Calculated properties

Calculations on the O atom (of those within 4 Å) whose 1s level changes most at an O vacancy holding one H (charge -1; with two electrons trapped on metals) in underdense amorphous InGaZnO₄ of density 4.75 g/cm³ with r2SCAN ΔSCF (remark: not checked against measurements; a learned potential made the glass; most sites may ionize in a larger cell; some sites aren't minima in HSE06; some sites include a lasting rearrangement of the glass; most sites are probably less stable than at charge +1) yield a 1σ of the O 1s CLS (N = 26 sites) of 0.39 eV.